Calculated properties

Compound & Space group & System & Theory & Remark & Substitution energy E$_{sub}$ [eV] \\
\hline
monoclinic tungsten aluminum oxide (WAlO$_4$) & C2/m, no. 12 & substitutional selenium impurity at the tungsten site, substitution level 1/6 & r2SCAN & - & 5.99 \\
HfCu4Zn4 & I4/mmm & Li substituting for Zn, 1 in 12 & LDA & doubtful: it includes the strain energy of another functional's geometry & -0.10 \\
cubic SrCa$_3$Mg intermetallic & Pm-3m, no. 221 & substitutional indium impurity at the magnesium site, substitution level 1/6 & vdW-DF-cx & doubtful: it includes the strain energy of another functional's geometry & -1.09 \\
monoclinic potassium copper niobium selenide (KCu$_2$NbSe$_4$) & Pm, no. 6 & substitutional nickel impurity at the copper site (site 2 of 2), substitution level 1/8 & r2SCAN & - & 0.31 \\
cubic BaSrHgSn intermetallic & F-43m, no. 216 & substitutional silicon impurity at the tin site, substitution level 1/8 & MACE-MPA-0 (machine-learned potential) & - & 0.95 \\
tetragonal MoPd$_6$Al intermetallic & P4/mmm, no. 123 & substitutional tungsten impurity at the molybdenum site, substitution level 1/4 & PBEsol & - & -0.03 \\
TiAu2 & I4/mmm & Pb substituting for Au, 1 in 18 & PBEsol & - & 2.33 \\
IrPt2Al3 & Fmmm & Zn substituting for Al (next to 4 Al, 2 Ir and 6 Pt), 1 in 12 & rev-vdW-DF2 & doubtful: it includes the strain energy of another functional's geometry & 0.77 \\
BaCa2Au2 & Cmc21 & La substituting for Ba, 1 in 6 & GAM & doubtful: it includes the strain energy of another functional's geometry & 0.44 \\
Hf4RhCu & P4/mmm & Au substituting for Cu, 1 in 4 & MACE-MPA-0 (machine-learned potential) & - & -0.74 \\
TaCr2 & Fd-3m & Pb substituting for Cr, 1 in 16 & r2SCAN & - & 2.14 \\
tetragonal magnesium zirconium arsenide (MgZr$_2$As$_2$) & P4/mbm, no. 127 & substitutional titanium impurity at the zirconium site, substitution level 1/12 & HSE06 & - & 0.58 \\
rhombohedral Mn$_5$Al$_8$ & - & substitutional cobalt impurity at the manganese site (next to 6 Al and 6 Mn), substitution level 1/10 & PBEsol & - & -0.24 \\
HfV6Ge6 & P6/mmm & W substituting for V, 1 in 18 & MACE-MPA-0 (machine-learned potential) & - & 1.01 \\
Hf2Ti6C5 & Cm & Ta substituting for Hf (4-fold site), 1 in 4 & r²SCAN+SOC & doubtful: it includes the strain energy of another functional's geometry & -0.02 \\
trigonal strontium copper zinc antimonide (Sr$_3$Cu$_2$Zn$_2$Sb$_4$) & P-3m1, no. 164 & substitutional mercury impurity at the zinc site, substitution level 1/6 & SevenNet-l3i5 (machine-learned potential) & - & 0.34 \\